Computed values

## RhCu5 in P-3m1
MACE-MPA-0 (machine-learned potential) results
lowest q = 0 optical phonon frequency ν_opt (minus sign if imaginary): 55.77 cm⁻¹